Simulation summary

| Crystal | Case | Functional | Remark | ⁷¹Ga quadrupole coupling C_Q (eQV_zz/h) [MHz] |
|---|---|---|---|---|
| amorphous oxide of In and Ga in the atomic ratio 1:5 | Ga atom (bonded to 4 O at 1.82 to 1.88 Å) (the lower in coupling of 2 such), defect-free, melt-quenched sample 5 | r2SCAN with semicore states | such values missed their lab check; a learned potential made the glass | 15.9 |